formula & symmetry & method & remark & energy of mixing from Zr2O and Hf2O in the P42/mnm structure [meV/atom] \\
\hline
orthorhombic ordered Hf₁.₅Zr₀.₅O & Imma & DFT-PBEsol & doubtful: the cell and its end members may not have kept one structure & 0.597 \\